Computed values

DFT (r2SCAN) gives orthorhombic NbSnSb in Fmmm an average Bader volume of Nb of 16.5 Å^3, an average Bader volume of Sn of 24.1 Å^3 and an average Bader volume of Sb of 25.7 Å^3.